| Crystal | Space group | Theory | Remark | Configurational energy (P4212 ordering taken as zero) [meV/atom] |
|---|---|---|---|---|
| MoO₆Re | P4mm | rSCAN | doubtful: it includes the strain energy of another functional's geometry | -6.306 |